Calculations on a neutral copper-on-yttrium antisite defect (CuY) in Mg3Y3CuSi2 (P-62m, hexagonal) (27-atom simulation cell, with respect to the elemental phases) with r2SCAN+SOC (remark: doubtful: it includes the strain energy of another functional's geometry) yield an E_f of 2.91 eV.
With DFT-HSE06, we obtain for RuCu3Al6 (P3m1, trigonal) a mean density of states in a window of roughly ±0.4 eV centred on EF of 0.180 states/eV per atom.
With DFT (LDA), we obtain for SnGe2Si2C (Cm, monoclinic) (remark: doubtful: it includes the strain energy of another functional's geometry) an E_f of 0.35 eV per atom.
Calculations on nitrogen on the sulfur site (NS) (site 2 of 2) in selenium monosulfide (P2_12_12_1, orthorhombic) (site fraction 1/16) with r2SCAN+D3(BJ) yield a total magnetic moment per cell of 1 μ_B and a maximum atom-resolved spin moment of 0.319 μ_B.